| crystal | functional | E$_{f}$ (relative to the atom in c-Si) [eV] |
|---|---|---|
| interfacial germanium migration via the Si⁰-Si²⁺-O route in Si(001)/SiO$_{2}$ (structural model A, entry 38, d_Si-Si = 2.34 Å, θ_Si-O-Si = 143°) | HSE06 (VASP, on a learned potential's structure, mesh: 2, spin orbit: False) | 5.20 |
| elementary S diffusion step along Si(2+)-O-Si(3+) at the boundary between (110)-oriented silicon and SiO$_{2}$ (model C, across site 30, bridge angle 148°) | HSE06 (VASP, on a learned potential's structure, mesh: 2) | 1.62 |